Calculated properties

When Sn$_{2}$Pd$_{2}$Ba (#12) is calculated with r²SCAN, the quadrupole coupling size (Pd) is 96.4 MHz, the highest NQR line (Pd) is 27.4 MHz, the field gradient Vzz (Sn) is 14.6 ×10²¹ V/m² and the field gradient's asymmetry (Sn) is 0.16.
When C$_{13}$H$_{13}$Cl$_{3}$N$_{2}$OPt (#2) is calculated with r2SCAN+rVV10, the mean Bader basin volume (N) is 11.8 Å³, the mean Bader basin volume (H) is 6.0 Å³, the mean Bader basin volume (Pt) is 14.1 Å³, the mean Bader basin volume (C) is 10.0 Å³, the mean Bader basin volume (O) is 17.7 Å³ and the mean Bader basin volume (Cl) is 31.0 Å³.
When CeTl$_{2}$P$_{2}$S$_{7}$ (#14) is calculated with r2SCAN+rVV10, the mean Bader basin volume (Tl) is 31.3 Å³, the mean Bader basin volume (Ce) is 20.1 Å³, the mean Bader basin volume (P) is 9.9 Å³ and the mean Bader basin volume (S) is 28.4 Å³.
When BiPd$_{9}$Zr$_{2}$ (#123) is calculated with r²SCAN, the formation energy is -0.6 eV per atom.
When ordered Hf$_{0.5}$Zr$_{0.5}$O$_{2}$ (#115) is calculated with r²SCAN, the electron effective mass is 0.99 electron masses.
We ran r2SCAN+rVV10 on PuCs$_{2}$I$_{2}$Cl$_{4}$ (#139) and found that its volume is 37 Å³ per atom.
When Ru$_{4}$Sr$_{3}$O$_{12}$ (#139) is calculated with r²SCAN, the elastic constant (C11) is 309 GPa, the elastic constant (C12) is 144 GPa, the elastic constant (C13) is 76.9 GPa, the elastic constant (C33) is 352 GPa, the elastic constant (C44) is 91.0 GPa and the elastic constant (C66) is 77.0 GPa.
We ran r²SCAN on AlAg$_{6}$Sb (#123) and found that its bulk modulus is 96 GPa.
We ran r2SCAN+U on Ni$_{3}$(PO$_{4}$)$_{2}$ (nickel(II) phosphate) (#64) and found that its hole mass (along a) is 2.2 m_e, its hole mass (along c) is 5.5 m_e and its hole mass (along b) is 13 m_e.
We ran r²SCAN on Co3Ni4Ir2 (C2/m) and found that its states at Fermi level with spin-orbit coupling is 0.77 per eV per atom and its cohesive energy with spin-orbit coupling is 4.99 eV/atom.
We ran r²SCAN on WHoO$_{4}$Br (#2) and found that its electrons per atom (filled shells, Ho 5d) is 1.2, its band centre from the valence band top (filled shells, Ho 5d) is -3.93 eV, its electrons per atom (filled shells, W 5d) is 3.1, its band centre from the valence band top (filled shells, W 5d) is -5.27 eV, its electrons per atom (filled shells, O 2p) is 4.8 and its band centre from the valence band top (filled shells, O 2p) is -3.76 eV.
When Al$_{4}$GaRh (#141) is calculated with r²SCAN, the volume is 17 Å³ per atom.
When Sc5In6 (Immm) is calculated with r²SCAN, the states at the Fermi level per eV per atom of its element (Sc 3d) is 0.97, the states at the Fermi level per eV per atom of its element (In 5s) is 0.030 and the states at the Fermi level per eV per atom of its element (In 5p) is 0.23.
When CrLa$_{2}$O$_{6}$ (#15) is calculated with r²SCAN, the elastic constant (C46) is -3.2 GPa.
When Rh$_{3}$RuLa$_{2}$Si$_{4}$ (#115) is calculated with r²SCAN, the interband ε2 (0.5 eV) is 36, the interband ε2 (0.75 eV) is 30, the interband ε2 (1 eV) is 23, the interband ε2 (1.25 eV) is 19, the interband ε2 (1.5 eV) is 17 and the interband ε2 (2 eV) is 13.
We ran r²SCAN on HfNiGa (P-62m) and found that its electrons per atom (filled shells, Hf 5d) is 3.1, its band centre from the Fermi level (filled shells, Hf 5d) is -2.73 eV, its electrons per atom (filled shells, Ni 3d) is 8.8, its band centre from the Fermi level (filled shells, Ni 3d) is -2.46 eV, its electrons per atom (filled shells, Ga 4s) is 1.1 and its band centre from the Fermi level (filled shells, Ga 4s) is -7.25 eV.